Computed values

Q: What does PBEsol give for Cu₂ZnBr₄ in P4̄2m (pressurized to 4.5 GPa)?
A: The lowest optical-branch frequency at the BZ center (negative for an imaginary mode) is 35.30 1/cm.

Q: What does PBEsol give for Ni₃Si (trinickel silicide) in I4/mmm (constrained to the Ni₃Ge lattice)?
A: The lowest optical-branch frequency at the BZ center (negative for an imaginary mode) is 170.1 1/cm.

Task: estimate the LDA result for γ-titanium monoaluminide in P4/mmm ([001] axis strained by -3%, remaining dimensions unchanged).
Answer: lowest optical-branch frequency at the BZ center (negative for an imaginary mode) 294.3 1/cm

Q: What does PBEsol give for TiO2-II in Pbcn (-1.2% uniaxial strain along [010])?
A: The lowest optical-branch frequency at the BZ center (negative for an imaginary mode) is 145.1 1/cm, the average high-frequency dielectric constant is 7.476 and the directionally averaged long-wavelength refractive index is 2.734.
When unstrained TiO2 (anatase, I41/amd) is measured, the refractive index is 2.5612 (at 589.3 nm). When unstrained TiO2 (rutile, P42/mnm) is measured, the electronic permittivity is 7.37 (weighted mean over directions).

Q: What does r2SCAN give for τ-MnAl in P4/mmm (-2.4% biaxial strain in the (110) plane, other dimensions held)?
A: The lowest optical-branch frequency at the BZ center (negative for an imaginary mode) is 289.8 1/cm.

Task: estimate the PBEsol result for Mg₂NiN₂ in C2/m.
Answer: lowest optical-branch frequency at the BZ center (negative for an imaginary mode) 138.5 1/cm

Q: What does PET-MAD-S 1.6 (machine-learned potential) give for FrAgF₅ in C2/m ((010) plane strained biaxially by +2%)?
A: The lowest optical-branch frequency at the BZ center (negative for an imaginary mode) is -89.64 1/cm.

Q: What does PET-OMat-S (machine-learned potential) give for SnSi3Ge6 in Cm (at 2 GPa)?
A: The lowest optical-branch frequency at the BZ center (negative for an imaginary mode) is 62.74 1/cm.